Calculated properties

When gaseous CrI3 (name: chromium triiodide) is calculated with ωB97M-V//ωB97X-D3(BJ), the change in the anion's energy on relaxing from the neutral's geometry is -0.51 eV.
When gaseous CrO2Br (name: bromodioxochromium) is calculated with ωB97M-V//ωB97X-D3(BJ), the change in the anion's energy on relaxing from the neutral's geometry is -0.39 eV.
We ran ωB97M-V//ωB97X-D3(BJ) on gaseous SnCl3(NSi2H6) (name: trichloro(disilylamido)tin) and found that its change in the anion's energy on relaxing from the neutral's geometry is -1.44 eV.
We ran ωB97M-V//ωB97X-D3(BJ) on gaseous Te(SH) (name: (sulfanyl)tellurium) and found that its change in the anion's energy on relaxing from the neutral's geometry is -0.12 eV.
We ran ωB97M-V//ωB97X-D3(BJ) on gaseous W(NH2)3 (name: triamidotungsten) and found that its change in the anion's energy on relaxing from the neutral's geometry is 0.00 eV.
We ran ωB97M-V//ωB97X-D3(BJ) on gaseous MoO2Cl(NEt2) (name: chloro(diethylamido)dioxomolybdenum) and found that its change in the anion's energy on relaxing from the neutral's geometry is -0.93 eV.
We ran ωB97M-V//ωB97X-D3(BJ) on gaseous WI5 (name: tungsten pentaiodide) and found that its change in the anion's energy on relaxing from the neutral's geometry is -0.71 eV.
When gaseous CrOCl (name: chlorooxochromium) is calculated with ωB97M-V//ωB97X-D3(BJ), the change in the anion's energy on relaxing from the neutral's geometry is -0.24 eV.
We ran ωB97M-V//ωB97X-D3(BJ) on gaseous Nb(O)H2 (name: dihydridooxoniobium) and found that its change in the anion's energy on relaxing from the neutral's geometry is -0.50 eV.
When gaseous FeO (name: iron monoxide) is calculated with ωB97M-V//ωB97X-D3(BJ) (remark: spin-contaminated), the change in the anion's energy on relaxing from the neutral's geometry is -0.03 eV.
When gaseous Rh(O)H (name: hydridooxorhodium) is calculated with ωB97M-V//ωB97X-D3(BJ) (remark: a ground state's spin is unsure), the change in the anion's energy on relaxing from the neutral's geometry is -0.10 eV.
We ran ωB97M-V//ωB97X-D3(BJ) on gaseous IrCl(PF3) (name: chloro(trifluorophosphine)iridium) and found that its change in the anion's energy on relaxing from the neutral's geometry is -0.27 eV.
We ran ωB97M-V//ωB97X-D3(BJ) on gaseous ReS2 (name: rhenium disulfide) and found that its change in the anion's energy on relaxing from the neutral's geometry is -0.10 eV.
We ran ωB97M-V//ωB97X-D3(BJ) on gaseous ZrCpBr (name: bromo(cyclopentadienyl)zirconium) (remark: a ground state's spin is unsure) and found that its change in the anion's energy on relaxing from the neutral's geometry is -0.06 eV.
We ran ωB97M-V//ωB97X-D3(BJ) on gaseous FeCpCl (name: chloro(cyclopentadienyl)iron) and found that its change in the anion's energy on relaxing from the neutral's geometry is -0.03 eV.
When gaseous WF4(OH) (name: tetrafluoro(hydroxo)tungsten) is calculated with ωB97M-V//ωB97X-D3(BJ) (remark: a ground state's spin is unsure), the change in the anion's energy on relaxing from the neutral's geometry is -0.58 eV.
When gaseous CoBr(CO)2 (name: bromodicarbonylcobalt) is calculated with ωB97M-V//ωB97X-D3(BJ) (remark: spin-contaminated), the change in the anion's energy on relaxing from the neutral's geometry is -0.32 eV.
We ran ωB97M-V//ωB97X-D3(BJ) on gaseous Rh(Me-amd)2 (name: bis(N,N'-dimethylacetamidinato)rhodium) and found that its change in the anion's energy on relaxing from the neutral's geometry is -0.21 eV.
When gaseous Ni(MeCp)F (name: fluoro(methylcyclopentadienyl)nickel) is calculated with ωB97M-V//ωB97X-D3(BJ), the change in the anion's energy on relaxing from the neutral's geometry is -0.19 eV.
We ran ωB97M-V//ωB97X-D3(BJ) on gaseous FeBr(CO)4 (name: bromotetracarbonyliron) and found that its change in the anion's energy on relaxing from the neutral's geometry is -0.69 eV.
When gaseous WCl2Br (name: bromodichlorotungsten) is calculated with ωB97M-V//ωB97X-D3(BJ), the change in the anion's energy on relaxing from the neutral's geometry is -0.58 eV.
We ran ωB97M-V//ωB97X-D3(BJ) on gaseous Mo(O2CH) (name: (formato)molybdenum) (remark: a ground state's spin is unsure) and found that its change in the anion's energy on relaxing from the neutral's geometry is -0.30 eV.
When gaseous As(O)H2 (name: dihydridooxoarsenic) is calculated with ωB97M-V//ωB97X-D3(BJ), the change in the anion's energy on relaxing from the neutral's geometry is -0.21 eV.
We ran ωB97M-V//ωB97X-D3(BJ) on gaseous CoOBr (name: bromooxocobalt) and found that its change in the anion's energy on relaxing from the neutral's geometry is -0.04 eV.
When gaseous MnBr(CO) (name: bromo(carbonyl)manganese) is calculated with ωB97M-V//ωB97X-D3(BJ) (remark: spin-contaminated; the ion may have a lower form), the change in the anion's energy on relaxing from the neutral's geometry is 0.08 eV.
When gaseous Zr(MeCp) (name: (methylcyclopentadienyl)zirconium) is calculated with ωB97M-V//ωB97X-D3(BJ) (remark: a ground state's spin is unsure; spin-contaminated), the change in the anion's energy on relaxing from the neutral's geometry is -0.03 eV.
When gaseous Pd(O2CH) (name: (formato)palladium) is calculated with ωB97M-V//ωB97X-D3(BJ) (remark: lacks the spin-orbit correction), the change in the anion's energy on relaxing from the neutral's geometry (the anion is rearranged) is -0.53 eV.
When gaseous GaCl(NEt2) (name: chloro(diethylamido)gallium) is calculated with ωB97M-V//ωB97X-D3(BJ), the change in the anion's energy on relaxing from the neutral's geometry is -0.72 eV.
When gaseous HfF (name: hafnium monofluoride) is calculated with ωB97M-V//ωB97X-D3(BJ) (remark: more diffuse functions might bind the anion more; the ion is at best metastable), the change in the anion's energy on relaxing from the neutral's geometry is 0.00 eV.
When gaseous PtF3 (name: platinum trifluoride) is calculated with ωB97M-V//ωB97X-D3(BJ), the change in the anion's energy on relaxing from the neutral's geometry is -0.31 eV.
When gaseous LaBr (name: lanthanum monobromide) is calculated with ωB97M-V//ωB97X-D3(BJ) (remark: a ground state's spin is unsure; spin-contaminated), the change in the anion's energy on relaxing from the neutral's geometry is -0.09 eV.
When gaseous NiBr2 (name: nickel dibromide) is calculated with ωB97M-V//ωB97X-D3(BJ) (remark: not a one-electron transition, so may not be a spectrum's first strong band), the change in the anion's energy on relaxing from the neutral's geometry is -0.05 eV.